First-principles data

* gaseous InEtCl, name: chloro(ethyl)indium: ωB97M-V//ωB97X-D3(BJ) root-mean-square radius of the extra electron's orbital in the relaxed anion 2.2 Å
* indium zinc oxide (amorphous, 1 In per 2 Zn), O atom (bonded to 3 In and 1 Zn; 3.10 Å from the defect) at an O vacancy (charge 0; the missing O was bonded to 4 In; nearest metals In at 1.7 Å, In at 1.8 Å, In at 2.5 Å, Zn at 2.9 Å and In at 2.9 Å): DFT (r2SCAN) (remark: such values missed their lab check; a learned potential made the glass; includes a lasting rearrangement of the glass) quadrupole coupling C_Q of ¹⁷O -2.07 MHz, field-gradient asymmetry η 0.28
* unimolecular decomposition of the free InCl(OH)$_2$ cation to Cl + In(OH)$_2$⁺: ωB97M-V//ωB97X-D3(BJ) (remark: not checked against measurements) dissociation energy at 0 K 1.04 eV
* the gas-phase addition WOCl4 + N2H4 → W(NH2NH)(OH)Cl4: PBE0-D3(BJ)//ωB97X-D3(BJ) (remark: not checked against measurements) reaction enthalpy at 298 K -38.4 kJ/mol
* α-cristobalite SiO$_2$(101) slab with single (Q3) silanols at a coverage of 4.9 nm⁻², Ta atom (bonded to 5 Cl, and to O of the surface) of intact adsorbed TaCl5, areal coverage of 0.61 per square nanometer: PBEsol ΔSCF on r²SCAN+rVV10 geometries (remark: its lab check passed, but had no case like this; its calibration, in a metal, may not carry over; less sure for a transition metal in a compound) core-level Ta 4f7/2 binding energy (from the vacuum level of the adsorbate-free surface, calibrated to one measured line) 32.37 eV
* Si-N bond breaking in silicon nitride (modeled by the cluster Si(NH$_2$)$_3$-NHSiH$_3$) by H2O with assistance from 1,2-ethanediamine in aqueous solution, associative pathway, 3 additional explicit waters, etchant concentration 1 mol/L: ωB97M-V/SMD//B3LYP-D4 (remark: this method missed its lab check; in ωB97M-V/SMD it lies below a neighboring minimum, so is no barrier from that side) Gibbs energy of the fifth transition state relative to the separated reactants (H transfer, 25 °C) 42.0 kJ/mol
* rutile GeO2 in P42/mnm, N on O's site, in its lowest form at each charge: DFT (r2SCAN) (remark: the supercell may bias an open shell's anisotropy; not checked against measurements) lowest principal value of the elastic dipole (positive if it expands the crystal) (charge 0) 2.5 eV, middle principal value of the elastic dipole (positive if it expands the crystal) (charge 0) 3.5 eV, highest principal value of the elastic dipole (positive if it expands the crystal) (charge 0) 4.2 eV
* SiH$_4$/Cu(100), clean surface, molecularly adsorbed at 0.99 per nm²: RPBE (remark: at best metastable, as a reacted form is lower in r2SCAN+rVV10) shortest bond from adsorbate Si to surface Cu 2.45 Å
* zinc blende AlN with Ca on 25% of the cation sites and Ta on 12.5% of the cation sites, stress-free, one quasi-random Al30Ca12Ta6N48 cell: HSE06 on r²SCAN+rVV10 geometries (remark: this method missed its lab check) calculated band gap (counting any defect levels) 2.62 eV
* monoclinic ZrO2 in P21/c, S on O's site, on the O site with 3 Zr neighbours at a mean 2.09 Å, net spin 0 μB at charge 0 and 1 μB at charge -1: hybrid DFT (HSE06) transition level above valence band (0/-1) 5.11 eV, transition level below conduction band (0/-1) 0.18 eV
* Lu adatom on Al$_2$Lu(111) (C15 phase, Al-terminated), ideal bulk truncation, energetically most favorable termination: DFT (PBEsol) (remark: the same calculation in r2SCAN missed its lab check on pure metals' adatoms) migration barrier 1.78 eV, activation energy of diffusion, formation plus migration (stoichiometric crystal at 300 °C) 2.22 eV
* Si-Si bond cleavage in SiHF$_2$-SiH$_3$ (a cluster model of silicon) by F⁻ in aqueous solution, associative pathway, 3 additional explicit waters, etchant concentration 1 mol/L: DLPNO-CCSD(T)/CBS//B3LYP-D4 plus ωB97M-V/SMD solvation (remark: this method missed its lab check) Gibbs energy barrier at 25 °C (largest rise from the reactants or any minimum reached first) 73.4 kJ/mol, log10 of the Eyring rate per bond in s⁻¹ (25 °C, 1 mol/L of etchant) -0.1
* MFM capacitor at 0 V (ferroelectric: tetragonal P4mm PbTiO$_3$ (001), both electrodes: Pt (001)), 17 cation planes thick, ending in TiO2, fcc Pt strained to fit the film, abrupt single-domain model, with Hf in place of all the outermost cations at its top interface, polarized away from the top interface: TASK on r²SCAN+rVV10 geometries (remark: not checked against measurements) shift of the top interface's electron barrier from the stoichiometric interface's -0.26 eV
* an isolated pair of neutral Ag and Ta atoms, lowest electronic state found, relative to the separate atoms: scalar-relativistic ωB97M-V (remark: not checked against measurements) interaction energy (0.9 Å apart) 399.6 eV, interaction energy (1 Å apart) 244.0 eV
* Si$_2$H$_6$* → SiH$_3$SiH$_2$* + H* on Ru(0001) precovered with 11.8 Si/nm², slab area 1.02 × 10⁻¹⁴ cm² per cell: rev-vdW-DF2 (remark: the layer has a lower arrangement that the search missed) Si-H distance in the transition state (breaking bond) 1.65 Å, magnitude of the transition state's imaginary frequency (rigid slab) 121 cm-1, net Bader charge on the adsorbate in the transition state -0.13 e, zero-point correction to the forward barrier -0.06 eV
* AlN, point defect P$_{\mathrm{Al}}$, minimum-energy configuration at every charge state: hybrid DFT (HSE06) (remark: not checked against measurements) transition level above the valence band top at a hydrostatic volume change of -1.5% (+2/0) 4.101 eV, transition level above the valence band top at a hydrostatic volume change of +1.5% (+2/0) 3.946 eV, transition level above the valence band top at -2% biaxial strain in the (001) plane (+2/0) 4.190 eV, transition level above the valence band top at +2% biaxial strain in the (001) plane (+2/0) 3.843 eV, transition level above the valence band top at -1% strain under uniaxial stress along [100] in the most favourable orientation (+2/0) 4.057 eV, transition level above the valence band top at +1% strain under uniaxial stress along [100] in the most favourable orientation (+2/0) 3.988 eV
* gas-phase dissociative ionization e⁻ + SiMe2(NHtBu) → SiMe(NHtBu) + CH3⁺ + 2 e⁻: PBE0-D3(BJ)//ωB97X-D3(BJ) (remark: not checked against measurements) thermochemical threshold energy at 0 K 12.13 eV
* polar orthorhombic (Pca2_1) Hf$_{0.5}$Zr$_{0.5}$O$_2$, Y on 6.25% of cation sites, Ge on 3.12% of cation sites, compensating O vacancies on 1.56% of O sites, cell relaxed to zero stress, single Zr$_{15}$Hf$_{14}$Y$_2$GeO$_{63}$ SQS, lowest-energy polarization inversion path found with no imposed uniformity, 32 f.u.: DFT (PBEsol) (remark: not checked against measurements) switching barrier 30.6 meV per formula unit
* beta-Si$_3$N$_4$, point defect Si$_{\mathrm{i}}$, charge +2, atom: Si with 4 N at 2.06 to 2.52 Å and 1 Si at 2.62 Å, part of the defect: r²SCAN ΔSCF (remark: such values missed their lab check; the frozen core may make Si's shifts 10 to 20% too large) initial-state part of the Si 2p shift (relative to the perfect crystal) 1.69 eV
* cleavage of the Ga–O bond in the Ga(OH)$_2$(H$_2$O)–OZn(OH)(H$_2$O)$_2$ cluster (a model of In, Ga, Zn or Sn oxide, e.g. IGZO or ITO) by aqueous HCl, 3 extra explicit H2O, [preassociated etchant] = 1 M, via initial coordination of the entering group to the metal: r²SCAN-D4/SMD//B3LYP-D4 (remark: this method missed its lab check; the metal has fewer neighbors than in many solids, so may react far more easily than its film; the metal may hold too few waters; ωB97M-V's barriers on metals are below measured ones; forms with a further bridge, which can be much lower, were left out) Gibbs energy barrier at 25 °C (largest rise from the reactants or any minimum reached first) 37.7 kJ/mol, log10 of the Eyring rate per bond in s⁻¹ (25 °C, 1 mol/L of preassociated etchant) 6.2
* antipolar o-Hf$_{0.5}$Zr$_{0.5}$O$_2$ (Pbca) with Ge substituted at 6.25% of the cation sites, film constrained in plane to the (001) net of the polar phase, biaxially strained by +1%, own lowest-energy orientation, alloy modeled by one Hf$_{15}$Zr$_{15}$Ge$_2$O$_{64}$ SQS: HSE06 on r²SCAN+rVV10 geometries (remark: not checked against measurements) highest filled level relative to the polar Pca21 film's (aligned at the anions) 0.14 eV, lowest empty level relative to the polar Pca21 film's (aligned at the anions) -0.51 eV
* gaseous SO3, name: sulfur trioxide: r²SCAN-D4//ωB97X-D3(BJ) (remark: not checked against measurements) adiabatic ionization energy 12.48 eV, vertical electron affinity 0.63 eV, anion vertical detachment energy 3.39 eV
* S at the coincidence heterointerface of Ir(111) on Si-terminated 3C-SiC(111), substitutional at the Ir site under greatest compression, 0.77 nm² per solute, 4:3 supercell matching, rotation 30°, in-plane strain in SiC of 1.9% and 1.9%: DFT (r2SCAN) (remark: not checked against measurements; an idealized interface, with no sites tried inside the SiC; the solute relaxes over 1 Å off that site) segregation energy from a substitutional site in bulk Ir (negative if bound) -0.69 eV
* ZnO, point defect Rh$_{\mathrm{Zn}}$, dopant-favourable growth limit, (Δμ_Rh, Δμ_Zn) = (0, -1.7) eV with respect to the elements: r²SCAN with HSE06 band edges (remark: not checked against measurements) formation energy with Fermi level at valence band top (charge +2) -0.31 eV, formation energy with Fermi level at valence band top (charge +1) 0.81 eV, formation energy with Fermi level at valence band top (charge 0) 2.22 eV, formation energy with Fermi level in mid gap 2.08 eV
* Al(N(CH$_3$)$_2$)F$_2$ adsorbate on Al$_3$Ta(110) with Al termination: RPBE//rev-vdW-DF2 (remark: the same calculation in rev-vdW-DF2 missed its lab check) adsorption energy (negative if bound) -1.75 eV, formation energy (against Al(s), CH4(g), NH3(g), HF(g) and H2(g)) -2.15 eV
* antipolar orthorhombic (Pbca) ZrO2 with Nb on 3.12% of the cation sites and N on 1.56% of the anion sites, stress-free, one quasi-random Zr31NbO63N cell: DFT (PBEsol) (remark: not checked against measurements) energy relative to the polar Pca21 phase -7.6 meV per formula unit
* sublimation 1/2 Al2(NEt2)2H4(s) → AlC4H12N(g), molecular crystal, space group P21/c, Z = 2 in the primitive cell: rev-vdW-DF2 (remark: this method missed its lab check on differences between like compounds) change in zero-point energy on sublimation -6.8 kJ/mol
* interstitial oxygen in amorphous InGaZnO$_4$ quenched at 3 K/ps, at a site where it rests at charge 0 as a peroxide ion, with O bonded to Ga at 1.98 Å, In at 2.39 Å, In at 2.48 Å, and O bonded to Zn at 2.09 Å, Zn at 2.12 Å, Ga at 2.13 Å: hybrid DFT (HSE06) (remark: a learned potential made the glass; not checked against measurements, and a related check on crystals missed; the RPA puts such levels lower in energy; one site in one model; includes a lasting rearrangement of the glass) transition level below conduction band (0/-2) 0.76 eV
* Si$_2$Cl$_6$ adspecies on the Si termination of Mo$_3$Si(110): optB88-vdW//rev-vdW-DF2 (remark: the same calculation in rev-vdW-DF2 missed its lab check) adsorption energy (negative if bound) -0.74 eV, formation energy (against HCl(g), SiH4(g) and H2(g)) -5.65 eV
* (100) ScF$_3$ at the fivefold site, reaction Sc(NH3)* + 3 F* → Sc vacancy + ScF3(NH3)(g) at a top Sc atom (originally bonded to 5 F), periodic surface cell, 1.62 nm² in area: ωB97M-V//r²SCAN+rVV10 (remark: not checked against measurements; the vacancy's form may be peculiar to r2SCAN+rVV10) desorption energy of the etch product 5.81 eV
* aqueous conversion of [Pb(NH3)(H2O)5]²⁺ (distorted pentagonal pyramidal, singlet) to [Pb(NH3)(H2O)3]²⁺ (seesaw, singlet), balanced with H2O(l): LC-ωPBE-D3(BJ)/SMD//B3LYP-D4 with no outer waters (remark: not checked against measurements) standard Gibbs energy change at 25 °C -14.0 kJ/mol
* Si_Se defect in a free-standing 2H-WSe$_2$ monolayer: r²SCAN+rVV10 (remark: not checked against measurements) formation energy when neutral (from diamond-structure Si and solid Se) 3.16 eV